DFT results

compound & symmetry & functional & result \\
\hline
Y4SnAsSe2 & P2/m & r2SCAN+rVV10 & average atomic basin volume of yttrium from Bader analysis 16.3 Å3; average atomic basin volume of tin from Bader analysis 38.9 Å3; average atomic basin volume of arsenic from Bader analysis 34.2 Å3; average atomic basin volume of selenium from Bader analysis 33.2 Å3 \\
LiTlCdBr4 & P2_1/m & r2SCAN+rVV10 & average atomic basin volume of lithium from Bader analysis 3.7 Å3; average atomic basin volume of thallium from Bader analysis 32.0 Å3; average atomic basin volume of cadmium from Bader analysis 19.2 Å3; average atomic basin volume of bromine from Bader analysis 37.1 Å3 \\
LaMg4Ir & Pmma & r2SCAN & average atomic basin volume of lanthanum from Bader analysis 28.8 Å3; average atomic basin volume of magnesium from Bader analysis 14.0 Å3; average atomic basin volume of iridium from Bader analysis 55.1 Å3 \\
Mg2Mn3O8 & P6_3mc & r2SCAN+U & average atomic basin volume of magnesium from Bader analysis 4.8 Å3; average atomic basin volume of manganese from Bader analysis 6.7 Å3; average atomic basin volume of oxygen from Bader analysis 12.8 Å3 \\
ZrGeTe & P4/nmm & r2SCAN & average atomic basin volume of zirconium from Bader analysis 15.0 Å3; average atomic basin volume of germanium from Bader analysis 20.2 Å3; average atomic basin volume of tellurium from Bader analysis 36.3 Å3 \\
Ba2Co2ClF7 & P2_1/m & r2SCAN+U & average atomic basin volume of barium from Bader analysis 23.7 Å3; average atomic basin volume of cobalt from Bader analysis 9.3 Å3; average atomic basin volume of chlorine from Bader analysis 27.5 Å3; average atomic basin volume of fluorine from Bader analysis 13.9 Å3 \\
Zr2Sb & I4/mmm & r2SCAN & average atomic basin volume of zirconium from Bader analysis 18.2 Å3; average atomic basin volume of antimony from Bader analysis 31.7 Å3 \\
BaNiAl4 & Pmma & r2SCAN & average atomic basin volume of barium from Bader analysis 28.4 Å3; average atomic basin volume of nickel from Bader analysis 30.9 Å3; average atomic basin volume of aluminum from Bader analysis 16.3 Å3 \\
BaCaAgZn & F-43m & r2SCAN & average atomic basin volume of barium from Bader analysis 28.7 Å3; average atomic basin volume of calcium from Bader analysis 17.5 Å3; average atomic basin volume of silver from Bader analysis 37.6 Å3; average atomic basin volume of zinc from Bader analysis 34.8 Å3 \\
Rb4P3 & Cmcm & r2SCAN+rVV10 & average atomic basin volume of rubidium from Bader analysis 29.7 Å3; average atomic basin volume of phosphorus from Bader analysis 36.9 Å3 \\
BiRhSbO6 & P-31c & r2SCAN & average atomic basin volume of bismuth from Bader analysis 17.6 Å3; average atomic basin volume of rhodium from Bader analysis 11.0 Å3; average atomic basin volume of antimony from Bader analysis 9.2 Å3; average atomic basin volume of oxygen from Bader analysis 13.3 Å3 \\
TlLuP2S6 & P2_1 & r2SCAN & average atomic basin volume of thallium from Bader analysis 31.0 Å3; average atomic basin volume of lutetium from Bader analysis 14.2 Å3; average atomic basin volume of phosphorus from Bader analysis 10.7 Å3; average atomic basin volume of sulfur from Bader analysis 28.2 Å3 \\
AgInAs2O7 & C2/c & r2SCAN & average atomic basin volume of silver from Bader analysis 19.8 Å3; average atomic basin volume of indium from Bader analysis 11.4 Å3; average atomic basin volume of arsenic from Bader analysis 7.8 Å3; average atomic basin volume of oxygen from Bader analysis 14.6 Å3 \\
Sr2Ni3CuGe2 & P3m1 & r2SCAN & average atomic basin volume of strontium from Bader analysis 20.4 Å3; average atomic basin volume of nickel from Bader analysis 17.2 Å3; average atomic basin volume of copper from Bader analysis 17.3 Å3; average atomic basin volume of germanium from Bader analysis 22.4 Å3 \\
CsK2NpO5 & Immm & r2SCAN & average atomic basin volume of cesium from Bader analysis 34.9 Å3; average atomic basin volume of potassium from Bader analysis 20.2 Å3; average atomic basin volume of neptunium from Bader analysis 13.1 Å3; average atomic basin volume of oxygen from Bader analysis 16.6 Å3 \\
La2Au2Ge3 & Cmcm & r2SCAN & average atomic basin volume of lanthanum from Bader analysis 22.6 Å3; average atomic basin volume of gold from Bader analysis 23.2 Å3; average atomic basin volume of germanium from Bader analysis 21.8 Å3 \\
LaRh3Si7 & R-3c & r2SCAN & average atomic basin volume of lanthanum from Bader analysis 18.4 Å3; average atomic basin volume of rhodium from Bader analysis 18.3 Å3; average atomic basin volume of silicon from Bader analysis 14.1 Å3 \\
BaY2Rh9 & R-3m & r2SCAN & average atomic basin volume of barium from Bader analysis 21.0 Å3; average atomic basin volume of yttrium from Bader analysis 14.7 Å3; average atomic basin volume of rhodium from Bader analysis 18.0 Å3 \\
TaV2Mo8 & C2/m & r2SCAN & average atomic basin volume of tantalum from Bader analysis 15.4 Å3; average atomic basin volume of vanadium from Bader analysis 11.1 Å3; average atomic basin volume of molybdenum from Bader analysis 16.4 Å3 \\
LaMg8Ir4 & I4/mmm & r2SCAN & average atomic basin volume of lanthanum from Bader analysis 23.7 Å3; average atomic basin volume of magnesium from Bader analysis 7.4 Å3; average atomic basin volume of iridium from Bader analysis 39.5 Å3 \\
Na2Pb3NpSe6 & C2/m & r2SCAN+rVV10 & average atomic basin volume of sodium from Bader analysis 9.6 Å3; average atomic basin volume of lead from Bader analysis 25.6 Å3; average atomic basin volume of neptunium from Bader analysis 20.6 Å3; average atomic basin volume of selenium from Bader analysis 35.2 Å3 \\
ω-Ti & - & r2SCAN & average atomic basin volume of titanium from Bader analysis 16.6 Å3 \\
YZrSi2 & Pmc2_1 & r2SCAN & average atomic basin volume of yttrium from Bader analysis 15.3 Å3; average atomic basin volume of zirconium from Bader analysis 17.2 Å3; average atomic basin volume of silicon from Bader analysis 22.8 Å3 \\
Rb2CeCuF8 & P-1 & r2SCAN+U & average atomic basin volume of rubidium from Bader analysis 25.0 Å3; average atomic basin volume of cerium from Bader analysis 14.9 Å3; average atomic basin volume of copper from Bader analysis 10.7 Å3; average atomic basin volume of fluorine from Bader analysis 15.1 Å3 \\